Calculated properties

At the HSE06 level, the (001) surface of NaS2 (space group I-42d) (ending in Na over 2 S and 2 S, from the bulk band edges) shows an E$_{vac}$ − E$_{VBM}$ of 5.03 eV.

According to HSE06, a (001) slab of Ga(SO$_{4}$)F (space group P-1) (half a layer of Ga termination above O, from the bulk band edges) has an E$_{vac}$ − E$_{VBM}$ of 10.55 eV.

At the r²SCAN+rVV10 level, the (101) surface of C3H4KN3OS3 (space group P-1) (ending in NS3 over C3H3N, from the bulk band edges) shows an E$_{vac}$ − E$_{VBM}$ of 5.97 eV.

At the HSE06 level, a (100) slab of cubic antiperovskite Na$_{3}$OCl (NaCl termination above Na$_{2}$O, from the bulk band edges) shows an E$_{vac}$ − E$_{VBM}$ of 4.62 eV.

At the r²SCAN+U level, the (112) surface of FePO4 (space group Cmcm) (ending in O over O, O and PO, from the bulk band edges) shows an E$_{vac}$ − E$_{VBM}$ of 8.17 eV.

At the HSE06 level, the (010) surface of MnSiO3 (space group Pbcn) (ending in MnO2 over Mn, from the bulk band edges) shows an E$_{vac}$ − E$_{VBM}$ of 6.66 eV.

According to r2SCAN, the (011) face of AgMnSnS4 (space group Imma) (top layer Sn, then Ag, from the bulk band edges) has an E$_{vac}$ − E$_{VBM}$ of 4.65 eV.

According to r2SCAN, a (001) slab of BaSrTa$_{2}$O$_{7}$ (space group Immm) (Ba termination above 2 O, from the bulk band edges) has an E$_{vac}$ − E$_{VBM}$ of 4.43 eV.

According to HSE06, a (001) slab of Sr$_{3}$CuPtO$_{6}$ (space group C2/c) (half a layer of O termination above half a layer of Pt, O, half a layer of O and Sr, from the bulk band edges) has an E$_{vac}$ − E$_{VBM}$ of 5.92 eV.

According to r²SCAN+rVV10, a (10-2) slab of BiScSe$_{3}$ (space group P2$_{1}$/m) (Se termination above BiSe, Sc and Se, from the bulk band edges) has an E$_{vac}$ − E$_{VBM}$ of 5.71 eV.

According to r2SCAN, a (100) slab of magnesium orthosilicate (space group Fd-3m) (half a layer of Mg$_{2}$O$_{4}$ termination above Si, Mg$_{2}$O$_{4}$ and Si, from the bulk band edges) has an E$_{vac}$ − E$_{VBM}$ of 9.60 eV.

At the HSE06 level, a (011) slab of indium oxyfluoride (space group Fddd) (half a layer of F termination above O, from the bulk band edges) shows an E$_{vac}$ − E$_{VBM}$ of 7.86 eV.

According to HSE06, a (0001) slab of SrBi$_{2}$Te$_{4}$ (space group R-3m) (Te termination above Bi, from the bulk band edges) has an E$_{vac}$ − E$_{VBM}$ of 5.48 eV.

According to HSE06, a (011) slab of LaY$_{7}$O$_{12}$ (space group I2$_{1}$2$_{1}$2$_{1}$) (YO$_{3}$ termination above 2 Y, from the bulk band edges) has an E$_{vac}$ − E$_{VBM}$ of 5.72 eV.

According to r²SCAN+U, a (001) slab of perovskite SmVO$_{3}$ (2 O termination above O, from the bulk band edges) (remark: 4f levels left out) has an E$_{vac}$ − E$_{VBM}$ of 4.14 eV.

At the HSE06 level, the (001) surface of LaPO4 (space group P21/c) (ending in O over 2 O, from the bulk band edges) shows an E$_{vac}$ − E$_{VBM}$ of 8.52 eV.

At the HSE06 level, a (001) slab of matlockite-type gadolinium oxychloride (Cl termination above Gd, from the bulk band edges) shows an E$_{vac}$ − E$_{VBM}$ of 8.28 eV.

At the HSE06 level, a (010) slab of cesium tetradecahydrononaborate (space group P-1) (H termination above BH$_{2}$, from the bulk band edges) shows an E$_{vac}$ − E$_{VBM}$ of 6.25 eV.

At the HSE06 level, a (10-14) slab of InGeTe$_{3}$ (space group R-3) (Te termination above InTe and Ge, from the bulk band edges) shows an E$_{vac}$ − E$_{VBM}$ of 5.67 eV.

At the r2SCAN level, a (001) slab of copper(II) selenite (space group P-1) (half a layer of Cu termination above SeO, from the bulk band edges) shows an E$_{vac}$ − E$_{VBM}$ of 5.84 eV.

At the r2SCAN level, a (01-12) slab of magnesium sulphide (space group R3m) (half a layer of Mg termination above S, Mg and S, from the bulk band edges) shows an E$_{vac}$ − E$_{VBM}$ of 6.85 eV.

At the HSE06 level, a (011) slab of TlCuHfS$_{3}$ (space group Cmcm) (Cu termination above S, from the bulk band edges) shows an E$_{vac}$ − E$_{VBM}$ of 5.66 eV.

According to HSE06, a (001) slab of orthorhombic perovskite yttrium indium oxide (2 O termination above O, from the bulk band edges) has an E$_{vac}$ − E$_{VBM}$ of 6.72 eV.

According to HSE06, a (100) slab of C5A3 (pentacalcium trialuminate) (CaAl$_{2}$O$_{4}$ termination above 2 O, from the bulk band edges) has an E$_{vac}$ − E$_{VBM}$ of 7.64 eV.